[ωB97M(2)//PBE0-D3(BJ)] gaseous Fe(CO)3: E(BS singlet) − E(triplet) = 28.7 kJ mol⁻¹
[HSE06-D3(BJ)//r²SCAN+rVV10] amorphous SiO2 with 4.1 OH per nm², triethylaluminium adsorbed on a full inhibitor layer of (dimethylamino)trimethylsilane (bound by SiMe3(NMe2) + H* → SiC3H9* + C2H7N; 2.8 per nm²), less one molecule per cell,, 1.45 nm² cell (remark: not checked against measurements; one patch of a glass that a learned potential made; the slab has a lower form): adsorption energy for molecular (undissociated) adsorption, negative if favorable = -1.07 eV
[ωB97M-V/SMD//B3LYP-D4] germanium–hydrogen bond scission in GeF3-H on reaction with HF2⁻ under aqueous conditions, extra explicit waters: 3, etchant: 1 M, mechanism: associative (remark: this method missed its lab check; no saddle was found, so a constrained structure stands in for it; in ωB97M-V/SMD it lies below a neighboring minimum, so is no barrier from that side): activation free energy from the separated reactants to the first transition state (Ge–F bond formation) at 25 °C = 32.0 kJ mol⁻¹
[r²SCAN+rVV10] NiCp2 adsorbed on bare cubic TaN(100), distorted, coverage 0.65 per nm², intact (remark: partly dissociated, with a bond stretched by over 18%; the thin slab distorts; the surface is metastable, as it has a lower form): substrate deformation energy E_def,sub = 0.81 eV, ΔE_def of the adsorbate = 3.73 eV, adsorbate-surface interaction energy E_int at the adsorbed geometry = -7.41 eV, E_ads,nl (nonlocal dispersion part of the adsorption energy) = -1.03 eV
[transition-state theory on ωB97M-V//r²SCAN+rVV10] otherwise hydrogen-covered Al0.25Ga0.75N(0001) surface, reaction Mg(C5H5)2(g) + NH2* → NH(MgC5H5)* + C5H6(g) (exchange with a surface group; the two bonds swap partners) at a surface Ga atom, H on 3 of every 4 surface atoms, including a neighbouring Ga, 1.04 nm² slab cell (remark: not checked against measurements; a higher saddle may lie on the way; one random arrangement of the alloy; the saddle covers only a later part of the step; the surface rearranged as it relaxed): log10 kIS→TS (k in s⁻¹, IS = start of the path) at 700 °C = 2.9, log10 kIS→TS (k in s⁻¹, IS = start of the path) at 900 °C = 4.8, log10 kIS→TS (k in s⁻¹, IS = start of the path) at 1100 °C = 6.1
[B2GP-PLYP-D3(BJ)//ωB97X-D3(BJ)] gas-phase dissociative ionization e⁻ + AlCl2(SMe) → AlCl(SMe) + Cl⁺ + 2 e⁻ (remark: not checked against measurements): thermodynamic energy threshold E_thr at 0 K = 17.83 eV
[r²SCAN] Y- and Ta-codoped o-HfO2 (Pca2₁), Y at 6.25% and Ta at 6.25% of the cation sublattice, stress-free cell, one SQS of composition Hf28Y2Ta2O64, uniform +P to -P reversal, polar ↔ spacer layers (remark: the same calculation in r2SCAN+rVV10 missed its lab check; another path to the same state is lower; real films switch at far lower fields): intrinsic coercive field from the maximum slope of the switching path, forward = 15.7 MV/cm, intrinsic coercive field for backward switching, from the steepest slope of the energy path = 17.0 MV/cm
[HSE06 on r²SCAN geometries] In-Ga-O in the amorphous phase (In:Ga at. ratio 1:2), In atom (bonded to 4 O at 2.05 to 2.12 Å), quenched, defect-free, sample ID 1 (remark: such values missed their lab check, which had only other elements; a learned potential made the glass): ¹¹⁵In nuclear quadrupole coupling constant (C_Q) = -254 MHz
[r²SCAN+rVV10//rev-vdW-DF2] elementary step IrH(PF3)2* → Ir(PF3)2* + H* on the Si-terminated (011) surface of IrSi (axes b < a < c) (remark: the same calculation in rev-vdW-DF2 missed its lab check): ETS − EIS, with the adsorbed reactant as initial state = 0.54 eV
[rev-vdW-DF2//r²SCAN+rVV10] Si(111) with one F bonded to every outermost Si atom, etch step (*Si)2SiF2 → the surface without it + SiF2(g) (SiF2 leaving; once the site has reacted with 1 F2), surface area of 1.15 nm² per cell (remark: r2SCAN+rVV10 missed its lab check on barriers; a lower path may exist; an adsorbed atom starts beneath the surface): E_act = 2.05 eV
[a mean-field microkinetic model on rev-vdW-DF2 (worse than guessing on published processes)] thermal-mode ALD of NiSi2, step 1 Ni(CH2CHCH2)2, step 2 Si2H6, on the Si-terminated NiSi2(111) growth surface, doses: 10 Pa for 2 s then 100 Pa for 10 s, with 5 s purges (remark: this model missed its lab check; growth from the precursor alone may be false; the model has no sink for the precursor's carbon, so any that stays limits growth; saturation is unsure, as dense layers rebuild the surface; unlimited, CVD-like growth from an endless supply of gas, with solid C favoured; the amount may depend on the film's assumed reach): net Ni gain per ALD cycle at a substrate temperature of 200 °C = 33 atoms/nm², net Si gain per ALD cycle at a substrate temperature of 200 °C = 66 atoms/nm², net Ni gain per ALD cycle at a substrate temperature of 300 °C = 75 atoms/nm², net Si gain per ALD cycle at a substrate temperature of 300 °C = 150 atoms/nm²
[rev-vdW-DF2] gaseous In2(C6H14NO)2(Me)4 (C6H14NO has SMILES CNCC(C)(C)C[O-]), from the crystal with space group P21/c, 2 formula units per primitive cell, hypothetical packing copied from the Al analogue: total dipole moment = 0.00 D, average In–O bond length = 2.237 Å, average In–C bond length = 2.176 Å, average In–N bond length = 2.563 Å
[HSE06] O vacancy near the interface of m-ZrO2(001) on a-SiO2, site in the amorphous SiO2 film, 0.6 Å off interface 1, bonds to 1 silicon and 1 zirconium (remark: one site in one model; this method missed its lab check): Fermi contact coupling of 91Zr at the atom carrying the most spin, charge state -1 = 83.8 MHz
[ωB97X-D3(BJ)] gaseous Hf(NEt2)2⁻, doublet, anion of: bis(diethylamido)hafnium (remark: more diffuse functions might bind the anion more): ZPE correction = 7.519 eV
[PBEsol] tetragonal (P42/nmc) HfO2 with Sc on 12.5% of the cation sites and compensating vacancies on 3.12% of the O sites, clamped to the polar phase's (111) plane at 0% biaxial strain, in its own lowest orientation, one quasi-random Hf28Sc4O62 cell (remark: not checked against measurements; the tetragonal cell is distorted, and is tetragonal only on average): ⟨ε∞⟩ = 5.07
[RPBE on rescaled r²SCAN geometries] titanium monosilicide in Pnma, B bound to the Si vacancy, B adjacent to 2 Si and 7 Ti (remark: not checked against measurements): vacancy trapping energy of interstitial boron neglecting zero-point energy (positive when trapping is favorable) = 3.34 eV, energy released when the vacancy captures an interstitial B atom (positive if exothermic, with r²SCAN zero-point correction) = 3.38 eV
[RPBE//rev-vdW-DF2] molybdenum tribromide in P6_3/mcm (remark: not checked against measurements; has imaginary modes; open d shells are described poorly without a U): ΔfH at T = 298 K, harmonic, referenced to Mo(s) + Br2(g) at p(Br2) = 1 bar = -0.552 eV per atom
[detailed balance with unit sticking on r²SCAN+rVV10//rev-vdW-DF2] atomic F adsorbed on Si-terminated TaSi2(10-12) (remark: the same calculation in rev-vdW-DF2 missed its lab check on binding energies): log10 of the desorption rate constant in s⁻¹ at 200 °C = -37.5, log10 of the desorption rate constant in s⁻¹ at 300 °C = -28.4, log10 of the desorption rate constant in s⁻¹ at 400 °C = -22.0
[r²SCAN+rVV10] atomic H on OH/H2O-covered GaN(0001) (OH on 75% and H2O on 25% of top Ga atoms), adsorbate surface density 0.95 × 10¹⁸ m⁻² (remark: not checked against measurements; a self-trapped state could be lower; the gap nearly closes, so it's sensitive to the cell and method; distant slab atoms move, so it may depend on the cell's size; the slab has an unscreened polarization field; the surface is metastable, as it has a lower form): E_slab+ads − E_slab − E_ads,free = -1.48 eV, adsorption energy relative to ½ H2 = 0.86 eV
[DD-r²SCAN] monoclinic ZrO2 in P21/c, Cl on O's site next to interstitial O, in its lowest form at each charge (remark: not checked against measurements): ε(-/2-) − Ev = 5.58 eV, ∂(ε(-1/-2) − E_VBM)/∂P = 21 meV/GPa, pressure coefficient of the depth of the (-1/-2) charge transition level below the conduction band edge = -19 meV/GPa
[PBEsol on r²SCAN+rVV10 geometries] polar Pca2_1 Hf0.5Zr0.5O2(001) slab between the Ti faces of two TiN(111) electrodes shorted together, 8 cation planes thick, ordered alloy, at +2% biaxial strain, rock-salt TiN strained to fit the film, abrupt single-domain model, polarization counted from cubic fluorite (remark: not checked against measurements; a band edge is near the Fermi level in r2SCAN+rVV10, so carriers may spill into the film): through-thickness electric field in the film (positive along P, negative against it) = -2.2 MV/cm
[ωB97M-V//ωB97X-D3(BJ)] electron-impact production of Cl⁺ from gaseous BeCl with neutral Be and 2 free electrons in the final state (remark: not checked against measurements): thermodynamic energy threshold E_thr at 0 K = 16.84 eV
[DD-RSH-CAM] ordered Hf0.5Zr0.5O2 in P2_1, zirconium-site carbon, ordered alloy: closest carbon–oxygen distance, charge state +4 = 1.23 Å, magnitude of the C displacement from its lattice site for defect charge +4 = 1.17 Å, closest carbon–oxygen distance, charge state +3 = 1.26 Å, magnitude of the C displacement from its lattice site for defect charge +3 = 1.31 Å, closest carbon–oxygen distance, charge state +2 = 1.26 Å, magnitude of the C displacement from its lattice site for defect charge +2 = 1.31 Å
[rev-vdW-DF2 on r²SCAN+rVV10 geometries] SrTiO3 in non-crystalline form, reaction Sr-O + H2O → Sr-OH + H-O of one molecule with one Sr-O bond, attack at Sr in 7-fold O coordination, breaking a typical 2.59 Å bond to O, which has 1 Ti and 3 Sr nearest neighbors and bond angles of 89°, 97° and 110° with that bond (remark: barely checked against measurements; a learned potential made the glass; other bonds change too; probably about 0.2 eV too low, to judge by coupled cluster on molecules; the search is unsure in glasses with a metal; the attacked bond doesn't fully break): energy of the activated complex relative to the free gas and the bare glass = 0.33 eV, Ea (from the molecule's lowest state next to the bond) = 0.23 eV
[rev-vdW-DF2] CHCHC* on mixed Ru/Si-terminated RuSi(110) (CsCl structure) (remark: this method missed its lab check): formation energy referenced to gas-phase CH4 and H2 = 3.82 eV
[r²SCAN] aluminum nitride, nitrogen-site germanium, net magnetization 1 μB (q = +4), 2 μB (q = +3) (remark: one charge is never the lowest (negative U); an unsure charge correction): configuration-coordinate difference ΔQ between the q = +4 and q = +3 equilibrium geometries = 4.96 amu^½ Å, ΔR_max between charge states +4 and +3 = 0.52 Å
[r²SCAN molecular dynamics] clean (110) surface of tungsten, one impact of a neutral 35 eV Ar atom, arriving at 90° to the surface plane, directed at a point 0.1 Å from the highest tungsten atom, line of approach 0.10 Å from top W and 1.48 Å from W 2.1 Å down from the top, target at 0 K, depths beneath the host's outermost atom, negative toward the vacuum (remark: one trajectory, not a mean): distance from the projectile to the nearest atom at 1 fs = 4.27 Å, distance from the projectile to the nearest atom at 6 fs = 3.62 Å, distance from the projectile to the nearest atom at 11 fs = 2.97 Å, distance from the projectile to the nearest atom at 16 fs = 2.32 Å, distance from the projectile to the nearest atom at 21.3 fs = 1.69 Å, distance from the projectile to the nearest atom at 26.1 fs = 1.43 Å
[r²SCAN] copper in Fm-3m, under uniaxial strain perpendicular to (111), in-plane lattice parameters fixed (remark: past the first instability in r2SCAN): true stress at 15.8% tensile strain = 23.2 GPa, true stress at 16.5% tensile strain = 23.5 GPa, true stress at 18% tensile strain = 24.0 GPa, true stress at 21% tensile strain = 24.5 GPa, true stress at 24% tensile strain = 24.4 GPa, true stress at 27% tensile strain = 23.8 GPa
[LC-ωPBE-D3(BJ)/SMD//B3LYP-D4 with no outer waters] aqueous-phase conversion of [SbF2(OH)4]⁻ to [SbF3(OH)3]⁻ by HF with release of H2O (remark: not checked against measurements, and ωB97M-V/SMD's mean absolute error on binding constants is 8.1 log units): log10 equilibrium constant (25 °C) = 6.8
[RPBE//rev-vdW-DF2] CH3CHO adsorbed on Ir(211) (remark: the same calculation in rev-vdW-DF2 missed its lab check): chemisorption or physisorption energy (negative if bound) = -0.84 eV, formation energy relative to CH4(g), H2O(g) and H2(g) = 1.86 eV
[B3LYP-D4/C-PCM with no outer waters] aqueous species Fe(C10H12N2O8)(H2O)⁻, pentagonal bipyramidal, sextet, ligand bound by 2 amine N and 4 carboxyl O; ligand, in any protonation state: ethylenediaminetetraacetate (remark: a ligand is largely a radical, so the oxidation state is only formal): harmonic wavenumber of the highest-frequency mode = 3840 cm^-1
[RPBE//rev-vdW-DF2] reaction Cu(acac)2* → Cu(CH3C(O)CHC(CH2)O)(acac)* + H* on Al-terminated θ-CuAl2(001) precovered with 15.9 Al per nm², 1.83 nm² cell, acac: acetylacetonate (remark: a bond is so stretched that an adsorbate may be little more than its pieces; an adsorbed state may be short-lived; it may split as it lands): ETS − EIS, with the adsorbed reactant as initial state = 1.52 eV